We ran LAK on r²SCAN geometries on an O atom (bonded to 3 In; 3.31 Å from the defect) at an O vacancy holding one H (charge -1; as H on metal; the missing O was bonded to 2 In and 2 Ga; nearest metals Ga at 1.8 Å, In at 2.4 Å, Ga at 2.5 Å, In at 3.1 Å and In at 3.3 Å) in In-Ga-Zn oxide (amorphous, 2:3:1 metal atomic ratio) (remark: such values missed their lab check; a learned potential made the glass; it may ionize in a larger cell; metals trap two of the electrons, and in HSE06 such forms are almost never as stable as charge +1) and found that its ¹⁷O quadrupole coupling constant (C_Q) is 5.47 MHz.
When an O atom (bonded to 1 In and 2 Ga at 1.87 to 2.17 Å) in amorphous In-Ga oxide (In:Ga = 1:2) (defect-free, quenched sample 8) is calculated with HSE06 on r²SCAN geometries (remark: such values missed their lab check; a learned potential made the glass), the ¹⁷O quadrupole coupling constant (C_Q) is 3.81 MHz.
When an O atom (bonded to 2 In and 2 Zn; 3.27 Å from the defect) at an O vacancy holding one H (charge +1; as H on metal; the missing O was bonded to 1 In and 3 Zn; nearest metals Zn at 2.0 Å, Zn at 2.2 Å, In at 2.6 Å, Zn at 2.7 Å and Zn at 3.2 Å) in amorphous In-Zn-O with In:Zn = 1:5 is calculated with LAK on r²SCAN geometries (remark: such values missed their lab check; a learned potential made the glass), the ¹⁷O quadrupole coupling constant (C_Q) is -2.27 MHz.
When an O atom (bonded to 1 In, 1 Ga and 2 Zn; 2.71 Å from the defect) at an O vacancy holding two H (charge 0; as two H on metals; the missing O was bonded to 2 In, 1 Ga and 1 Zn; nearest metals Zn at 2.1 Å, Ga at 2.1 Å, In at 2.2 Å, In at 2.3 Å and In at 3.4 Å) in In-Ga-Zn oxide (amorphous, 5:1:3 metal atomic ratio) is calculated with r²SCAN (remark: such values missed their lab check; a learned potential made the glass), the ¹⁷O quadrupole coupling constant (C_Q) is -2.53 MHz and the asymmetry η$_{Q}$ of the quadrupole coupling tensor is 0.51.
We ran LAK on r²SCAN geometries on an O atom (bonded to 1 In, 1 Ga and 2 Zn; 3.03 Å from the defect) at an O vacancy holding two H (charge +2; as one H on metal and a hydroxyl; the missing O was bonded to 2 In and 2 Zn; nearest metals In at 2.1 Å, In at 2.2 Å, Zn at 2.6 Å, Zn at 3.1 Å and Zn at 3.2 Å) in In-Ga-Zn oxide (amorphous, 2:1:3 metal atomic ratio) (remark: such values missed their lab check; a learned potential made the glass) and found that its ¹⁷O quadrupole coupling constant (C_Q) is 2.04 MHz.
We ran r²SCAN on an O atom (bonded to 3 In; 2.77 Å from the defect) at an O vacancy with one H 2.6 Å away (charge -1; as H on metal; the missing O was bonded to 3 In and 1 Zn; the metals nearest to the vacant site are Ga at 1.7 Å, In at 1.7 Å, In at 2.5 Å, In at 2.9 Å and Zn at 3.2 Å) in In-Ga-Zn oxide (amorphous, 4:1:1 metal atomic ratio) (remark: such values missed their lab check; a learned potential made the glass; metals trap two of the electrons, and in HSE06 such forms are almost never as stable as charge +1; the sign means little, as η is near 1) and found that its ¹⁷O quadrupole coupling constant (C_Q) is 3.19 MHz and its asymmetry η$_{Q}$ of the quadrupole coupling tensor is 0.99.
We ran LAK on r²SCAN geometries on an O atom (bonded to 1 Ga and 3 Zn; 3.15 Å from the defect) at an O vacancy holding one H (charge +1; as H on metal; the missing O was bonded to 4 Zn; nearest metals Zn at 1.9 Å, Zn at 2.0 Å, Zn at 2.0 Å, Zn at 2.4 Å and Zn at 3.1 Å) in amorphous Ga-Zn-O with Ga:Zn = 1:5 (remark: such values missed their lab check; a learned potential made the glass) and found that its ¹⁷O quadrupole coupling constant (C_Q) is -2.14 MHz.
We ran LAK on r²SCAN geometries on an O atom (bonded to 3 In and 2 Zn; to 3 In without the defect; 3.49 Å from the defect) at an O vacancy with one H 4.1 Å away (charge -1; as H on metal; the missing O was bonded to 2 In and 2 Zn; the metals nearest to the vacant site are Zn at 1.6 Å, In at 1.8 Å, In at 2.5 Å, In at 3.1 Å and Zn at 3.3 Å) in amorphous In-Zn-O with In:Zn = 1:1 (remark: such values missed their lab check; a learned potential made the glass; metals trap two of the electrons, and in HSE06 such forms are almost never as stable as charge +1) and found that its ¹⁷O quadrupole coupling constant (C_Q) is -0.50 MHz.
We ran HSE06 on r²SCAN geometries on an O atom (bonded to 3 Ga at 1.83 to 2.10 Å) in amorphous Ga$_{2}$O$_{3}$ (a-Ga$_{2}$O$_{3}$) (defect-free, quenched sample 5) (remark: such values missed their lab check; a learned potential made the glass) and found that its ¹⁷O quadrupole coupling constant (C_Q) is 2.77 MHz.
When an O atom (bonded to 1 In, 1 Ga and 2 Zn; 2.67 Å from the defect) at an O vacancy (charge +2; the missing O was bonded to 2 In, 1 Ga and 1 Zn; nearest metals In at 1.9 Å, Ga at 2.0 Å, In at 2.6 Å, In at 2.9 Å and Zn at 3.2 Å) in In-Ga-Zn oxide (amorphous, 3:1:2 metal atomic ratio) is calculated with LAK on r²SCAN geometries (remark: such values missed their lab check; a learned potential made the glass; includes a lasting rearrangement of the glass), the ¹⁷O quadrupole coupling constant (C_Q) is -2.55 MHz.
We ran r²SCAN on an O atom (bonded to 1 Ga and 3 Zn; 3.20 Å from the defect) at an O vacancy with one H 3.5 Å away (charge -1; as H on metal; the missing O was bonded to 3 In and 1 Zn; the metals nearest to the vacant site are Zn at 1.5 Å, Zn at 1.7 Å, Zn at 1.8 Å, Zn at 2.4 Å and Zn at 3.2 Å) in amorphous InGaZnO$_{4}$ (a-InGaZnO$_{4}$) (remark: such values missed their lab check; a learned potential made the glass; metals trap two of the electrons, and in HSE06 such forms are almost never as stable as charge +1; includes a lasting rearrangement of the glass) and found that its ¹⁷O quadrupole coupling constant (C_Q) is 1.59 MHz and its asymmetry η$_{Q}$ of the quadrupole coupling tensor is 0.51.
We ran HSE06 on r²SCAN geometries on an O atom (bonded to 2 Ga and 1 Zn at 1.83 to 2.02 Å) in amorphous Ga-Zn-O with Ga:Zn = 5:1 (defect-free, quenched sample 7) (remark: such values missed their lab check; a learned potential made the glass) and found that its ¹⁷O quadrupole coupling constant (C_Q) is 5.52 MHz.
When an O atom (bonded to 2 In and 1 Zn; to 2 In and 2 Zn without the defect; 3.92 Å from the defect) at an O vacancy holding one H (charge +1; as H on metal; the missing O was bonded to 2 In and 1 Zn; nearest metals Zn at 1.8 Å, In at 2.0 Å, In at 2.3 Å, In at 3.2 Å and Zn at 3.5 Å) in amorphous In-Zn-O with In:Zn = 1:2 is calculated with r²SCAN (remark: such values missed their lab check; a learned potential made the glass; the sign means little, as η is near 1), the ¹⁷O quadrupole coupling constant (C_Q) is 3.94 MHz and the asymmetry η$_{Q}$ of the quadrupole coupling tensor is 0.94.
When an O atom (bonded to 2 In and 2 Zn at 1.93 to 2.42 Å) in amorphous In-Zn oxide (In:Zn = 2:1) (defect-free, quenched sample 6) is calculated with r²SCAN (remark: such values missed their lab check; a learned potential made the glass), the ¹⁷O quadrupole coupling constant (C_Q) is 5.73 MHz and the asymmetry η$_{Q}$ of the quadrupole coupling tensor is 0.70.
When an O atom (bonded to 1 In, 1 Ga and 2 Zn; 3.00 Å from the defect) at an O vacancy holding two H (charge +2; as one H on metal and a hydroxyl; the missing O was bonded to 1 In, 1 Ga and 1 Zn; nearest metals Zn at 1.9 Å, Ga at 2.1 Å, In at 2.9 Å, Ga at 3.3 Å and Ga at 3.3 Å) in amorphous In-Ga-Zn oxide (In:Ga:Zn = 1:2:1) is calculated with HSE06 on r²SCAN geometries (remark: such values missed their lab check; a learned potential made the glass), the ¹⁷O quadrupole coupling constant (C_Q) is 3.01 MHz.
When an O atom (bonded to 1 In and 2 Ga; 3.93 Å from the defect) at an O vacancy (charge 0; the missing O was bonded to 1 In, 2 Ga and 1 Zn; nearest metals In at 1.6 Å, Ga at 2.0 Å, Zn at 2.1 Å, Ga at 2.2 Å and Zn at 3.6 Å) in In-Ga-Zn oxide (amorphous, 1:3:2 metal atomic ratio) is calculated with HSE06 on r²SCAN geometries (remark: such values missed their lab check; a learned potential made the glass), the ¹⁷O quadrupole coupling constant (C_Q) is 5.61 MHz.
When an O atom (bonded to 2 Ga and 1 Zn; 2.73 Å from the defect) at an O vacancy (charge 0; the missing O was bonded to 2 Ga and 1 Zn; nearest metals Ga at 1.4 Å, Zn at 1.9 Å, Ga at 2.0 Å, Ga at 3.3 Å and Ga at 3.4 Å) in amorphous Ga-Zn oxide (Ga:Zn = 1:1) is calculated with r²SCAN (remark: such values missed their lab check; a learned potential made the glass), the ¹⁷O quadrupole coupling constant (C_Q) is 4.24 MHz and the asymmetry η$_{Q}$ of the quadrupole coupling tensor is 0.28.
We ran LAK on r²SCAN geometries on an O atom (bonded to 1 In and 2 Ga; 2.63 Å from the defect) at an O vacancy with one H 2.1 Å away (charge -1; as H on metal; the missing O was bonded to 2 Ga and 1 Zn; the metals nearest to the vacant site are Ga at 1.4 Å, Ga at 1.4 Å, Zn at 2.1 Å, In at 3.1 Å and Zn at 3.1 Å) in In-Ga-Zn oxide (amorphous, 1:1:2 metal atomic ratio) (remark: such values missed their lab check; a learned potential made the glass; metals trap two of the electrons, and in HSE06 such forms are almost never as stable as charge +1) and found that its ¹⁷O quadrupole coupling constant (C_Q) is 5.46 MHz.
We ran HSE06 on r²SCAN geometries on an O atom (bonded to 2 In and 1 Ga; 3.30 Å from the defect) at an O vacancy with one H 3.2 Å away (charge -1; as H on metal; the missing O was bonded to 1 In and 2 Ga; the metals nearest to the vacant site are In at 1.7 Å, Ga at 1.7 Å, Ga at 2.2 Å, Ga at 2.6 Å and Ga at 3.5 Å) in amorphous In-Ga-O with In:Ga = 1:1 (remark: such values missed their lab check; a learned potential made the glass; metals trap two of the electrons, and in HSE06 such forms are almost never as stable as charge +1; includes a lasting rearrangement of the glass) and found that its ¹⁷O quadrupole coupling constant (C_Q) is 4.04 MHz.
We ran r²SCAN on an O atom (bonded to 2 Ga and 1 Zn; 2.66 Å from the defect) at interstitial H (charge +1; as a hydroxyl; nearest metals Zn at 2.4 Å, Ga at 2.5 Å, Ga at 2.8 Å, Ga at 2.8 Å and Ga at 2.9 Å) in amorphous Ga-Zn-O with Ga:Zn = 2:1 (remark: such values missed their lab check; a learned potential made the glass; includes a lasting rearrangement of the glass; the sign means little, as η is near 1) and found that its ¹⁷O quadrupole coupling constant (C_Q) is 4.87 MHz and its asymmetry η$_{Q}$ of the quadrupole coupling tensor is 0.94.
When an O atom (bonded to 1 Ga and 2 Zn; 2.79 Å from the defect) at an O vacancy holding one H (charge +1; as H on metal; the missing O was bonded to 1 Ga and 2 Zn; nearest metals Ga at 1.8 Å, Zn at 1.9 Å, Zn at 2.6 Å, Zn at 3.4 Å and Ga at 3.4 Å) in amorphous Ga-Zn-O with Ga:Zn = 1:2 is calculated with r²SCAN (remark: such values missed their lab check; a learned potential made the glass; the sign means little, as η is near 1), the ¹⁷O quadrupole coupling constant (C_Q) is 2.56 MHz and the asymmetry η$_{Q}$ of the quadrupole coupling tensor is 0.98.
When an O atom (bonded to 2 In and 2 Zn; 3.52 Å from the defect) at an O vacancy with one H 2.6 Å away (charge -1; as H on metal; the missing O was bonded to 2 In and 2 Zn; the metals nearest to the vacant site are Zn at 1.6 Å, In at 1.9 Å, In at 2.1 Å, Zn at 2.5 Å and Zn at 3.5 Å) in In-Ga-Zn oxide (amorphous, 2:1:1 metal atomic ratio) is calculated with HSE06 on r²SCAN geometries (remark: such values missed their lab check; a learned potential made the glass; metals trap two of the electrons, and in HSE06 such forms are almost never as stable as charge +1), the ¹⁷O quadrupole coupling constant (C_Q) is -2.78 MHz.
When an O atom (of a hydroxyl; neighbours Ga at 1.92 Å (which has 4 O), Zn at 2.05 Å (4 O), Zn at 2.16 Å (4 O); H at 1.005 Å; 1.01 Å from the defect) at an O vacancy holding two H (charge +2; as one H on metal and a hydroxyl; the missing O was bonded to 4 Zn; nearest metals Zn at 1.8 Å, Zn at 2.1 Å, Zn at 2.7 Å, Zn at 2.9 Å and Ga at 3.5 Å) in In-Ga-Zn oxide (amorphous, 1:3:6 metal atomic ratio) is calculated with LAK on r²SCAN geometries (remark: such values missed their lab check; a learned potential made the glass), the ¹⁷O quadrupole coupling constant (C_Q) is -4.61 MHz and the asymmetry η$_{Q}$ of the quadrupole coupling tensor is 0.18.
We ran LAK on r²SCAN geometries on an O atom (bonded to 3 In and 1 Zn; 2.71 Å from the defect) at an O vacancy holding one H (charge -1; as H on metal; the missing O was bonded to 4 In; nearest metals In at 1.7 Å, In at 1.9 Å, In at 2.6 Å, In at 2.6 Å and In at 4.0 Å) in In-Ga-Zn oxide (amorphous, 10:1:1 metal atomic ratio) (remark: such values missed their lab check; a learned potential made the glass; it may ionize in a larger cell; metals trap two of the electrons, and in HSE06 such forms are almost never as stable as charge +1) and found that its ¹⁷O quadrupole coupling constant (C_Q) is 4.37 MHz.
When an O atom (bonded to 3 In and 1 Ga; 2.60 Å from the defect) at interstitial H (charge +1; as a hydroxyl; nearest metals In at 2.6 Å, In at 2.6 Å, In at 2.8 Å, Ga at 2.8 Å and Ga at 3.0 Å) in amorphous In-Ga oxide (In:Ga = 2:1) is calculated with r²SCAN (remark: such values missed their lab check; a learned potential made the glass), the ¹⁷O quadrupole coupling constant (C_Q) is -2.16 MHz and the asymmetry η$_{Q}$ of the quadrupole coupling tensor is 0.46.
We ran r²SCAN on an O atom (bonded to 4 In; to 3 In without the defect; 3.92 Å from the defect) at interstitial H (charge -1; as a hydroxyl; nearest metals In at 2.5 Å, In at 2.6 Å, In at 2.6 Å, In at 2.7 Å and In at 3.0 Å) in amorphous In2O3 (remark: such values missed their lab check; a learned potential made the glass; it may ionize in a larger cell; metals trap two of the electrons, and in HSE06 such forms are almost never as stable as charge +1; includes a lasting rearrangement of the glass) and found that its ¹⁷O quadrupole coupling constant (C_Q) is 2.76 MHz and its asymmetry η$_{Q}$ of the quadrupole coupling tensor is 0.22.
When an O atom (bonded to 3 In and 1 Ga at 1.94 to 2.29 Å) in amorphous In-Ga-O with In:Ga = 3:1 (defect-free, quenched sample 6) is calculated with r²SCAN (remark: such values missed their lab check; a learned potential made the glass), the ¹⁷O quadrupole coupling constant (C_Q) is -1.63 MHz and the asymmetry η$_{Q}$ of the quadrupole coupling tensor is 0.61.
We ran r²SCAN on an O atom (bonded to 3 In; to 4 In without the defect; 2.90 Å from the defect) at an O vacancy (charge +2; the missing O was bonded to 2 In and 1 Zn; nearest metals Zn at 2.1 Å, In at 2.5 Å, In at 2.5 Å, Zn at 2.6 Å and In at 3.4 Å) in amorphous In-Zn-O with In:Zn = 5:1 (remark: such values missed their lab check; a learned potential made the glass) and found that its ¹⁷O quadrupole coupling constant (C_Q) is 3.67 MHz and its asymmetry η$_{Q}$ of the quadrupole coupling tensor is 0.51.
When an O atom (bonded to 3 In and 1 Zn at 2.03 to 2.25 Å) in amorphous In-Ga-Zn oxide (In:Ga:Zn = 3:2:1) (defect-free, quenched sample 5) is calculated with r²SCAN (remark: such values missed their lab check; a learned potential made the glass; the sign means little, as η is near 1), the ¹⁷O quadrupole coupling constant (C_Q) is -1.75 MHz and the asymmetry η$_{Q}$ of the quadrupole coupling tensor is 0.94.
When an O atom (bonded to 4 In; 3.47 Å from the defect) at an O vacancy holding one H (charge +1; as H on metal; the missing O was bonded to 2 In and 2 Zn; nearest metals Zn at 1.7 Å, Zn at 1.8 Å, In at 2.5 Å, In at 2.7 Å and Zn at 3.6 Å) in amorphous In-Ga-Zn oxide (In:Ga:Zn = 3:1:1) is calculated with LAK on r²SCAN geometries (remark: such values missed their lab check; a learned potential made the glass), the ¹⁷O quadrupole coupling constant (C_Q) is 3.52 MHz.
We ran LAK on r²SCAN geometries on an O atom (bonded to 1 In and 2 Ga; 2.83 Å from the defect) at an O vacancy holding one H (charge -1; as H on metal; the missing O was bonded to 1 In, 1 Ga and 2 Zn; nearest metals Zn at 1.9 Å, Zn at 2.0 Å, Ga at 2.2 Å, In at 2.2 Å and Ga at 3.4 Å) in In-Ga-Zn oxide (amorphous, 1:4:1 metal atomic ratio) (remark: such values missed their lab check; a learned potential made the glass; metals trap two of the electrons, and in HSE06 such forms are almost never as stable as charge +1; includes a lasting rearrangement of the glass) and found that its ¹⁷O quadrupole coupling constant (C_Q) is 5.14 MHz.